Simulation summary

With rev-vdW-DF2, we obtain for CH$_{3}$CH(CH$_{3}$)OH(ad) on a Rh(111) slab preloaded with 1.9 C5H4Et groups per nm² (slab cell with a surface area of 1.57 nm²) a longest C–C bond in the adsorbed species of 1.52 Å and an intramolecular C–O bond length of the adsorbed species of 1.45 Å.
Calculations on Al(hfac) adsorbed on Al/Cu-terminated η2-CuAl(001) (axes b < c < a) (hfac: hexafluoroacetylacetonate) with rev-vdW-DF2 yield a longest C–C bond in the adsorbed species of 1.52 Å and a longest carbon-fluorine bond length in the adsorbate of 1.36 Å.